We ran r2SCAN on r2SCAN+rVV10 geometries on an N atom (in C6H17N3Sn; bonded to 2 C and Sn; accepting an H bond from O; one of 3 alike) of the adsorbed product of the step O-Sn(NMe2)3* + H → O-Sn(NMe2)2(NMeCH2)* + H2 (earlier: Sn(NMe2)4 binds at O-H and loses NMe2 as HNMe2) on α-cristobalite SiO2(101) with 4.9 Q³ silanols/nm² (at a coverage of 0.61/nm²) (remark: the product may have lower forms) and found that its Bader charge of N (ground state) is -1.24 e and its range of the initial-state N 1s shifts over the like atoms (highest less lowest) is 0.17 eV.
We ran DFT (PBEsol) on rock salt Al0.67Sc0.33N with Ca on 2.08% of the cation sites and Hf on 2.08% of the cation sites (stress-free, one quasi-random Al30Sc16HfCaN48 cell) (remark: not checked against measurements) and found that its lattice constant a is 4.242 Å.
We ran harmonic transition-state theory on optB88-vdW//rev-vdW-DF2 on SiBr2I* → SiBr2* + I* on Si-terminated TiSi(210) (b < c < a) (remark: the same calculation in rev-vdW-DF2 missed its lab check on barriers; no saddle, as the path falls straight to the products) and found that its log10 of the forward rate constant in s⁻¹ (200 °C) is 13.0, its log10 of the forward rate constant in s⁻¹ (300 °C) is 13.1, its log10 of the forward rate constant in s⁻¹ (400 °C) is 13.1 and its log10 of the backward rate constant in s⁻¹ (300 °C, per site at unit coverages) is 11.6.
We ran optB88-vdW//rev-vdW-DF2 on SiH3OH(ads) on Mo(321) (remark: the same calculation in rev-vdW-DF2 missed its lab check; some starts fell apart, so it may be short-lived) and found that its adsorption energy (negative if bound) is -2.25 eV and its formation energy (against H2O(g), SiH4(g) and H2(g)) is -2.94 eV.
When a hydrogen interstitial (H_i) in hexagonal lanthanum sesquioxide (charge +1, Cs symmetry, local vibrational mode: the 2nd highest of 3, a bend or wag of H across its bond to O) is calculated with RPBE at r2SCAN's lattice (remark: the structure may be metastable in r2SCAN), the harmonic wavenumber is 1142 cm-1.
When the reaction Al(CH3)2(Cp)* → Al(CH3)2* + (Cp)* on Al-terminated γ-TiAl(110) is calculated with harmonic transition-state theory on RPBE//rev-vdW-DF2 (remark: only an estimate, as no saddle converged; further bonds break past the saddle), the log10 of the backward rate constant in s⁻¹ (300 °C, per site at unit coverages) is 5.0 and the log10 of the reaction probability per collision from the gas (300 °C) is -11.1.
We ran transition-state theory on r2SCAN+rVV10 with PBEsol's prefactor on an Cu adatom at a close-packed step on Cu(100) with Ru at alternate step-edge sites (remark: this method missed its lab check on barriers; the added element's arrangement is assumed) and found that its rate per path of descending the step by a hop (25 °C) is 0.34 s⁻¹, its rate per path of descending the step by a hop (100 °C) is 140 s⁻¹, its rate per path of descending the step by a hop (250 °C) is 140000 s⁻¹ and its rate per path of descending the step by a hop (400 °C) is 6.2e+06 s⁻¹.
We ran rev-vdW-DF2//r2SCAN+rVV10 on a neutral P atom on Si's site in adsorbate-free Sb-terminated Si(001) surface with 2×1 periodicity (2.36 nm² surface cell) (remark: r2SCAN+rVV10 missed its lab check; includes a rearrangement of the surface) and found that its segregation energy from the ninth atomic layer to the third atomic layer (under a dimer row) (negative if favourable) is -0.11 eV.
We ran PBE0-D3(BJ)//ωB97X-D3(BJ) on the Bi⁺ + NH2 + 2e⁻ product channel in the electron ionization of gas-phase Bi(NH2) (remark: not checked against measurements; an atom's spin-orbit lowering may be too small) and found that its thermochemical threshold energy at 0 K is 9.39 eV.
We ran r2SCAN meta-GGA on the antipolar Pbca phase of Hf0.5Zr0.5O2 (in-plane lattice fixed to the polar phase's (111) plane at +2% biaxial strain, most stable orientation of this phase, one Hf16Zr16O64 special quasirandom structure) (remark: not checked against measurements) and found that its energy relative to the polar Pca21 film is -0.8 meV per formula unit.
We ran PBEsol on HSE06 geometries on an arsenic dopant on an aluminum site (As_Al) in α-aluminum(III) oxide (charge -3, spin 1/2, about C1 symmetry, nucleus: O with 3 Al at 1.81 to 1.85 Å and 1 As at 1.99 Å, 1.99 Å from the atom with the most spin) (remark: this charge is never the stable one) and found that its isotropic ¹⁷O hyperfine coupling a is -47.9 MHz, its axial ¹⁷O hyperfine coupling b (A∥ = a + 2b) is -10.1 MHz, its quadrupole coupling eQVzz/h of ¹⁷O is -1.41 MHz and its net spin on the atom (in its Voronoi cell) is 0.072 electrons.
We ran PBE0-D3(BJ) on the gas-phase reaction B(OiPr)3 + H2O → B(OH)(OiPr)2 + iPrOH and found that its magnitude of the transition state's imaginary frequency is 1216 cm-1, its O-H distance in the transition state (breaking bond) is 1.208 Å, its B-O distance in the transition state (breaking bond) is 1.574 Å, its O-H distance in the transition state (forming bond) is 1.217 Å and its B-O distance in the transition state (forming bond) is 1.611 Å.
When Si_Rh antisite paired with an Rh interstitial in rhodium monosilicide in P213 (energetically most favorable configuration among those sampled) is calculated with r2SCAN + dilute-defect thermodynamics with r2SCAN vibrations (remark: not checked against measurements), the log10 of the equilibrium concentration per lattice site at 400 °C (stoichiometric crystal) is -33.4, the log10 of the equilibrium concentration per lattice site at 400 °C (0.2 at.% excess Rh) is -38.8 and the log10 of the equilibrium concentration per lattice site at 400 °C (0.2 at.% excess Si) is -27.9.
We ran LAK on r2SCAN geometries on an O atom (neighbours In at 2.10 Å (which has 4 O), In at 2.24 Å (6 O), In at 2.44 Å (6 O), In at 2.46 Å (6 O); 3.37 Å from the defect) at an O vacancy (charge +1; the missing O was bonded to 4 In; nearest metals In at 2.1 Å, In at 2.2 Å, In at 2.6 Å, In at 2.6 Å and In at 3.7 Å) in In-Ga-Zn oxide (amorphous, 3:1:1 metal atomic ratio) (remark: not checked against measurements; a learned potential made the glass; the structure isn't a minimum in HSE06; it may ionize in a larger cell; this form is never the stable one in HSE06) and found that its isotropic ¹⁷O hyperfine coupling is -39.9 MHz, its principal ¹⁷O hyperfine value (smallest in size) is -30.3 MHz, its principal ¹⁷O hyperfine value (middle in size) is -30.5 MHz and its principal ¹⁷O hyperfine value (largest in size) is -58.8 MHz.
We ran r2SCAN meta-GGA on an O atom (bonded to 1 In and 2 Zn; 3.50 Å from the defect) at an O vacancy holding one H (charge -1; as H on metal; the missing O was bonded to 2 In and 1 Ga; nearest metals In at 1.4 Å, In at 2.1 Å, Ga at 2.7 Å, Ga at 3.2 Å and Zn at 3.2 Å) in InGaZnO4 in a low-density amorphous state at 5.53 g/cm³ (remark: such values missed their lab check; a learned potential made the glass; it may ionize in a larger cell; metals trap two of the electrons, and in HSE06 such forms are almost never as stable as charge +1) and found that its quadrupole coupling C_Q of ¹⁷O is 4.50 MHz and its field-gradient asymmetry η is 0.53.
When the gas-phase reaction Al(C2H5)2(acac) → Al(CH3C(O)CHC(CH2)O)(C2H5) + C2H6 (acac: acetylacetonate) is calculated with ωB97M(2)//PBE0-D3(BJ) (remark: not checked against measurements), the reaction enthalpy at 298 K is 90.4 kJ/mol.